crystal  symmetry  system  method  principal ¹³C hyperfine coupling constant of smallest magnitude [MHz]  middle principal component of the carbon-13 HFC tensor (ordered by magnitude) [MHz]  largest-magnitude principal component of the carbon-13 HFC tensor [MHz]  core-polarization contribution to the ¹³C isotropic hyperfine coupling constant [MHz]
4H-SiC  P63mc  interstitial Ru, 4H polytype, charge -1, spin 1/2, about C1 symmetry, nucleus: C with 3 Si at 1.76 to 1.95 Å and 1 Ru at 2.00 Å, 2.0 Å from the atom with the most spin  HSE06  5.60  5.78  88.5  -31.9
cubic diamond (carbon)  -  Au at a substitutional site (AuC), charge 0, spin 3/2, about Td symmetry, nucleus: C with 3 C at 1.49 Å and 1 Au at 1.91 Å, 1.91 Å from the atom with the most spin, mean of 4 alike  HSE06  1.31  1.31  46.2  -19.0